Simulation summary

Compound & Symmetry & Case & Theory & Result \\
\hline
Zr$_2$V$_3$Al & R$\bar{3}$m & - & SevenNet-0 (machine-learned potential) & formation energy -0.1 eV atom⁻¹ \\
Cd$_2$AgAu$_5$ & I4/mmm & - & PBEsol & cell volume per atom 17 Å³ per atom \\
La2Co2PbSi & P4mm & - & MACE-MPA-0 (machine-learned potential) & isotropic shear modulus μ (Hill approximation) 31.09 GPa; VRH-averaged elastic modulus E 79.33 GPa; C$_{11}$ 109.0 GPa; C$_{12}$ 34.69 GPa; C$_{13}$ 37.73 GPa; C$_{33}$ 93.38 GPa \\
BSiPN4 & R3 & +3% biaxial strain in the (10-10) plane & PET-MAD-S 1.6+D3(BJ) (machine-learned potential) & cell volume per atom 12 Å³ per atom \\